Simulation summary

* bare Si-Co-Si-terminated CoSi2(111) surface, reaction BuSH → SBu* + H* (by S-H scission; BuSH = butanethiol), supercell area 1.10 nm², p_gas = 10 Pa: transition-state theory on r2SCAN+rVV10 (remark: this method missed its lab check on sticking probabilities; assumes that the H is carried off) log10(net TOF / s⁻¹) at 150 °C, without competing reactions 4.4, log10(net TOF / s⁻¹) at 250 °C, without competing reactions 4.4, log10(net TOF / s⁻¹) at 350 °C, without competing reactions 4.3, log10(net TOF / s⁻¹) at 450 °C, without competing reactions 4.3
* Ge-doped InGaZnO4 (R3m, 11.1% of Ga sites substituted, 1.4×10²¹ cm⁻³), Ga and Zn ordered into separate layers, periodic impurities in the neutral charge state, lattice vectors from r2SCAN before doping, SOC off: HSE06 on r2SCAN geometries (remark: not checked against measurements) height of the Fermi level above the conduction band bottom for rigid-band doping of the pure crystal to the same free-electron density 1.329 eV, D(EF) for rigid bands of the pure host at matched electron density 2e+21 per eV per cm³
* wurtzite gallium nitride, point defect Mo(Ga), 1 × 10^20 defects per cm^3, each with charge +1 and 2 unpaired electrons, no scattering by free carriers, mean over crystal directions: r2SCAN + T-matrix and Boltzmann transport (remark: this method missed its lab check on dopants that give free carriers; the defect's scattering is probably a little low; leaves out scattering by the defect's spin or reorientation) lattice thermal conductivity at 300 K with defect scattering from force-constant changes only 163 W/mK
* O vacancy near the interface of amorphous SiO2 on rutile SnO2(101), 0.3 Å into the rutile SnO2 from interface 1, total charge +1, reaction: H in the O vacancy → the vacancy + H on a nearby anion: DFT (r2SCAN) (remark: one path at one site in one model; only H's modes are counted; not checked against measurements) ZPE correction to the forward barrier (H) -0.060 eV, change in forward barrier height due to zero-point energy, deuterated -0.042 eV, ZPE correction to the reverse activation energy (H) -0.133 eV, zero-point contribution to the barrier of the back reaction with deuterium -0.094 eV, ΔZPE of reaction for H 0.073 eV, change in reaction energy due to zero-point energy, deuterated 0.052 eV
* La2BiO2 [I4/mmm], r2SCAN structure: r2SCAN + Boltzmann transport with a constant mean free path (remark: this method missed its lab check; so anisotropic that a polycrystal's value can lie far from the mean; numerically unsure, as it hardly conducts in one direction) low-field ordinary Hall constant at 295 K for a field applied along the a direction (positive if hole-like) 6.78 ×10⁻¹⁰ m³/C, RH (ordinary, B → 0, B ∥ c, T = 295 K, negative if electron-like) -0.007 ×10⁻¹⁰ m³/C, direction-averaged ordinary low-field Hall coefficient RH at 295 K (negative for electrons) 4.52 ×10⁻¹⁰ m³/C
* HCOOH adsorbed on bare α-quartz SiO2(0001), closed by siloxane bridges, coverage 0.70 per nm², intact: ωB97M-V//r2SCAN+rVV10 (remark: not checked against measurements) adsorption energy, negative when adsorption is favourable -0.36 eV
* the gas-phase reaction Si(OMe)3(OEt) → Si(OH)(OMe)3 + C2H4: PBE0-D3(BJ) (remark: not checked against measurements) one-step activation enthalpy at 298 K 256.8 kJ/mol, ΔS^‡ for one step at 298 K, 1 bar 0 J/(mol K)
* wurtzite AlN with La on 8.33% of the cation sites, with the dopants filling whole columns along c, stress-free, Al44La4N48 cell, lowest unconstrained path found for polarization reversal in 48 formula units: DFT (r2SCAN) (remark: not checked against measurements) polarization reversal barrier 73.4 meV per formula unit
* (110)-oriented silicon in which every top surface atom carries one H atom, etch step (*Si)(*SiH)2Si(OH) + H2O(g) → (*SiH)2Si(OH)2 + *SiH (H2O breaking the Si-Si back bond), 1.25 nm² slab model: r2SCAN+rVV10 Si-O distance at the transition state (a bond that the reaction forms) 1.83 Å, Si-H distance at the transition state (a bond that the reaction forms) 2.27 Å, scissile O–H bond length in the transition structure 1.00 Å, TS bond distance of the Si–Si bond cleaved in the reaction 3.21 Å
* amorphous TiO2 with 4.1 OH/nm², reaction O-[C3H9Si]* + MoCl5 → O-MoCl4* + [C3H9Si]Cl at a full inhibitor layer of (dimethylamino)trimethylsilane (bound by SiMe3(NMe2) + H* → SiC3H9* + C2H7N; 3.4 per nm²), supercell area 1.46 nm², p_gas = 10 Pa: transition-state theory on r2SCAN+rVV10 (remark: not checked against measurements; a surface atom is drawn up, over an unknown barrier; an unconfirmed saddle; one patch of a glass that a learned potential made; other bonds change too; with estimated vibrations) Arrhenius parameter Ea for the rate constant from the adsorbed state at 400 °C 0.80 eV, log10(A / s⁻¹) for the reaction from the adsorbed state at 400 °C 11.5, log10 of the surface reaction rate constant relative to the adsorbed state, k in s⁻¹, T = 400 °C 5.5, log10 of the back-reaction rate constant in s⁻¹ at 400 °C 7.4, log10 of the reaction probability at 400 °C -8.2
* the gas-phase ion-pair formation e⁻ + PI3 → PI2⁺ + I⁻ + e⁻: r2SCAN-D4//ωB97X-D3(BJ) (remark: not checked against measurements) thermodynamic threshold (T = 0 K) 6.92 eV
* gas-phase reaction Zn(NEtMe)2 → Zn(NHMe)(NEtMe) + C2H4: transition-state theory on PBE0-D3(BJ) (remark: not checked against measurements) log10 k∞ (s⁻¹) at 200 °C -15.2, log10 k∞ (s⁻¹) at 300 °C -10.2, log10 k∞ (s⁻¹) at 400 °C -6.6